First-principles data

Q: What does LAK on r2SCAN geometries give for a Zn atom (bonded to 4 O; 2.75 Å from the defect) at interstitial H (charge -1; as H on metal; nearest metals Ga at 1.6 Å, In at 2.6 Å, Zn at 2.7 Å, In at 3.4 Å and Ga at 3.6 Å) in InGaZnO4 (amorphous, low density, 4.75 g/cm³) (remark: such values missed their lab check; a learned potential made the glass; usually not the lowest form at this charge)?
A: The ⁶⁷Zn quadrupole coupling C_Q (eQV_zz/h) is -11.5 MHz.